Calculated properties

gaseous NbCl5(NCMe), name: (acetonitrile)pentachloroniobium | binary-encounter-Bethe (BEB) theory on G0W0 levels//ωB97X-D3(BJ) (remark: not checked against measurements) | electron-impact ionization rate coefficient (Maxwellian electrons, kT = 2 eV): 6.7e-16 m³/s | electron-impact ionization rate coefficient (Maxwellian electrons, kT = 3 eV): 6e-15 m³/s | electron-impact ionization rate coefficient (Maxwellian electrons, kT = 5 eV): 4.1e-14 m³/s | electron-impact ionization rate coefficient (Maxwellian electrons, kT = 10 eV): 2.1e-13 m³/s